At the rVV10 level, a (110)-oriented surface of tetragonal IrRhGe4 (I4_1/amd) (8.3 Å film) (remark: doubtful: it includes the strain energy of another functional's geometry) shows a surface energy σ of 1.05 J/m2.
At the PET-OMAD-S (machine-learned potential) level, a (100)-oriented surface of orthorhombic In4GaP4As (Imm2) (8.2 Å film) shows a surface energy σ of 0.66 J/m2.
At the PBEsol level, the (11-20) surface of La4N2O (R-3m) (5.4 Å film) shows a surface energy σ of 1.06 J/m2.
According to r2SCAN, a (10-10)-oriented surface of hexagonal Hf2AlB6 (P6/mmm) (9.2 Å film) has a surface energy σ of 3.36 J/m2.
At the r2SCAN level, a (11-20)-oriented surface of rhombohedral IrCo2Pt (R-3m) (5.3 Å film) shows a surface energy σ of 2.30 J/m2.
At the SevenNet-l3i5 (machine-learned potential) level, a (10-10)-oriented surface of trigonal Sc3Pt2 (P-3m1) (11.8 Å film) shows a surface energy σ of 1.18 J/m2.
According to HSE12s, a (100)-oriented surface of tetragonal YIrSi3 (I4mm) (4.2 Å film) (remark: doubtful: it includes the strain energy of another functional's geometry) has a surface energy σ of 1.52 J/m2.
According to optPBE-vdW, a (11-20)-oriented surface of hexagonal Y4ZnC2Bi (P-6m2) (9.1 Å film) (remark: doubtful: it includes the strain energy of another functional's geometry) has a surface energy σ of 1.10 J/m2.
At the r²SCAN+rVV10+SOC level, a (10-10)-oriented surface of trigonal Ba6Pt2Au (P-31m) (13.7 Å film) (remark: doubtful: it includes the strain energy of another functional's geometry) shows a surface energy σ of 0.62 J/m2.
According to PBEsol, the (001) surface of Sr2NF (Fd-3m) (10.6 Å film) has a surface energy σ of 0.51 J/m2.
At the EAM (force field) level, a (0001)-oriented surface of hexagonal WNi3 (P6_3/mmc) (8.4 Å film) shows a surface energy σ of 1.69 J/m2.
According to r2SCAN, a (100)-oriented surface of tetragonal MgBeZn2O4 (I-42m) (11.0 Å film) has a surface energy σ of 2.91 J/m2.
At the HSE06 level, the (010) surface of MgLa2ZrO6 (P21/c) (8.6 Å film) shows a surface energy σ of 1.17 J/m2.
According to PBEsol, a (110)-oriented surface of cubic VMnRuZn (F-43m) (4.2 Å film) (remark: doubtful) has a surface energy σ of 2.22 J/m2.
At the MACE-MPA-0 (machine-learned potential) level, a (110)-oriented surface of cubic MoMnFeGa (F-43m) (6.1 Å film) shows a surface energy σ of 1.96 J/m2.
According to r²SCAN+SOC, a (110)-oriented surface of cubic LaN2 (Fm-3m) (4.1 Å film) has a surface energy σ of -1.89 J/m2.